Simulation summary

YLaSbO$_2$ (I4mm) | r2SCAN | R at λ = 450 nm 17 % | R at λ = 550 nm 10 % | R at λ = 633 nm 47 % | R at λ = 650 nm 52 %
TmSb (Pm$\bar{3}$m) | r2SCAN+rVV10 | R at λ = 450 nm 42 % | R at λ = 550 nm 35 % | R at λ = 633 nm 25 % | R at λ = 650 nm 26 %
Ag$_2$K$_2$CsCl$_7$ (I4/mmm) | r2SCAN+rVV10 | R at λ = 450 nm 2 % | R at λ = 550 nm 4 % | R at λ = 633 nm 21 % | R at λ = 650 nm 29 %
MnAgS$_2$ (P6$_3$/mmc) | r2SCAN | R at λ = 450 nm 34 % | R at λ = 550 nm 31 % | R at λ = 633 nm 27 % | R at λ = 650 nm 27 %
Ir$_2$RuY$_3$ (P$\bar{3}$m1) | r2SCAN | R at λ = 450 nm 33 % | R at λ = 550 nm 43 % | R at λ = 633 nm 60 % | R at λ = 650 nm 62 %
InAg$_2$Sc$_2$ (P4/mbm) | r2SCAN | R at λ = 450 nm 48 % | R at λ = 550 nm 55 % | R at λ = 633 nm 52 % | R at λ = 650 nm 51 %
IrDyGe$_2$ (Immm) | r2SCAN | R at λ = 450 nm 44 % | R at λ = 550 nm 43 % | R at λ = 633 nm 42 % | R at λ = 650 nm 41 %
CoCu$_2$Se$_4$ (C2/m) | r2SCAN | R at λ = 450 nm 58 % | R at λ = 550 nm 65 % | R at λ = 633 nm 63 % | R at λ = 650 nm 63 %
CuRhY$_2$ (Fm$\bar{3}$m) | r2SCAN | R at λ = 450 nm 41 % | R at λ = 550 nm 39 % | R at λ = 633 nm 46 % | R at λ = 650 nm 47 %
Ga$_3$CuSc$_2$ (Pmm2) | r2SCAN | R at λ = 450 nm 44 % | R at λ = 550 nm 50 % | R at λ = 633 nm 54 % | R at λ = 650 nm 54 %
GaMg$_3$Ba$_2$Ge$_4$ (P$\bar{4}$m2) | r2SCAN | R at λ = 450 nm 53 % | R at λ = 550 nm 49 % | R at λ = 633 nm 44 % | R at λ = 650 nm 43 %
PtNiLa (P$\bar{6}$m2) | r2SCAN | R at λ = 450 nm 53 % | R at λ = 550 nm 54 % | R at λ = 633 nm 54 % | R at λ = 650 nm 55 %
ZrSc$_2$P$_2$ (P4/mbm) | r2SCAN | R at λ = 450 nm 40 % | R at λ = 550 nm 45 % | R at λ = 633 nm 44 % | R at λ = 650 nm 44 %
Sn$_5$Pr$_3$ (Cmcm) | r2SCAN | R at λ = 450 nm 55 % | R at λ = 550 nm 55 % | R at λ = 633 nm 56 % | R at λ = 650 nm 56 %
AlGa$_6$Mg (P4/mmm) | r2SCAN | R at λ = 450 nm 77 % | R at λ = 550 nm 76 % | R at λ = 633 nm 75 % | R at λ = 650 nm 73 %
SnAg$_4$Ca$_5$ (P4/mmm) | r2SCAN | R at λ = 450 nm 49 % | R at λ = 550 nm 56 % | R at λ = 633 nm 68 % | R at λ = 650 nm 69 %
MgSb (Pnma) | r2SCAN+rVV10 | R at λ = 450 nm 37 % | R at λ = 550 nm 41 % | R at λ = 633 nm 49 % | R at λ = 650 nm 49 %
ScHf2Ga9 (P4/mmm) | r2SCAN | R at λ = 450 nm 64 % | R at λ = 550 nm 59 % | R at λ = 633 nm 59 % | R at λ = 650 nm 60 %
Zn$_6$Pt$_3$Ba$_2$ (P$\bar{6}$2m) | r2SCAN | R at λ = 450 nm 54 % | R at λ = 550 nm 56 % | R at λ = 633 nm 65 % | R at λ = 650 nm 65 %
SnIrRuSc (F$\bar{4}$3m) | r2SCAN | R at λ = 450 nm 43 % | R at λ = 550 nm 47 % | R at λ = 633 nm 53 % | R at λ = 650 nm 53 %
Sc2Rh3Zn (P-3m1) | r2SCAN | R at λ = 450 nm 41 % | R at λ = 550 nm 50 % | R at λ = 633 nm 55 % | R at λ = 650 nm 56 %
Ca2Ni3CuGa4 (P-4m2) | r2SCAN | R at λ = 450 nm 56 % | R at λ = 550 nm 63 % | R at λ = 633 nm 62 % | R at λ = 650 nm 62 %
Mg3PdIn (C2/m) | r2SCAN | R at λ = 450 nm 70 % | R at λ = 550 nm 66 % | R at λ = 633 nm 62 % | R at λ = 650 nm 62 %
InZnAuLa (F$\bar{4}$3m) | r2SCAN | R at λ = 450 nm 45 % | R at λ = 550 nm 64 % | R at λ = 633 nm 71 % | R at λ = 650 nm 73 %
Bi$_6$AgPt (R$\bar{3}$) | r2SCAN+rVV10 | R at λ = 450 nm 68 % | R at λ = 550 nm 70 % | R at λ = 633 nm 74 % | R at λ = 650 nm 75 %
Zn$_2$Mg$_9$Ca (I4$_1$/amd) | r2SCAN | R at λ = 450 nm 82 % | R at λ = 550 nm 81 % | R at λ = 633 nm 80 % | R at λ = 650 nm 81 %
Ca2AgAl (P4/mmm) | r2SCAN | R at λ = 450 nm 44 % | R at λ = 550 nm 53 % | R at λ = 633 nm 61 % | R at λ = 650 nm 64 %
SnRhTi (P$\bar{6}$2m) | r2SCAN | R at λ = 450 nm 52 % | R at λ = 550 nm 55 % | R at λ = 633 nm 56 % | R at λ = 650 nm 56 %
Al$_2$Zn$_2$Ba (I4/mmm) | r2SCAN | R at λ = 450 nm 53 % | R at λ = 550 nm 57 % | R at λ = 633 nm 55 % | R at λ = 650 nm 56 %
Ca2NiGa7 (P-4m2) | r2SCAN | R at λ = 450 nm 58 % | R at λ = 550 nm 61 % | R at λ = 633 nm 58 % | R at λ = 650 nm 58 %
CuSb$_2$ (Pnnm) | r2SCAN | R at λ = 450 nm 71 % | R at λ = 550 nm 73 % | R at λ = 633 nm 74 % | R at λ = 650 nm 75 %
AlMnCrW (F$\bar{4}$3m) | r2SCAN | R at λ = 450 nm 60 % | R at λ = 550 nm 56 % | R at λ = 633 nm 53 % | R at λ = 650 nm 54 %